| formula | case | theory | remark | result |
|---|---|---|---|---|
| unsupported (101) nanosheet comprising 6 cationic layers of t-Hf$_{0.5}$Zr$_{0.5}$O$_2$ (P42/nmc) | indexed on a 3.6 × 3.6 × 5.2 Å cell, Hf and Zr in alternate planes, with 2 H2O taken up on each face, doped with 1 Si for Hf per 45 Å² cell, dopants in the second cation layer at the face with the higher vacuum level before doping | LDA on r2SCAN+rVV10 geometries | not checked against measurements | Si incorporation energy with uptake of α-cristobalite SiO2 and release of monoclinic HfO$_2$ 0.308 eV per Si |
| a free-standing (111) film of 6 cation layers cut from polar orthorhombic (Pca21) ZrO2 | polar axis c, 1×2 cell, with 2 × (OH⁻ added on the positive face and H⁺ added on the negative face), doped with 1 Si for Zr per 92 Å² cell, dopants in the middle layers | r2SCAN on r2SCAN+rVV10 geometries | not checked against measurements | Si incorporation energy with uptake of α-cristobalite SiO2 and release of monoclinic ZrO$_2$ 2.226 eV per Si |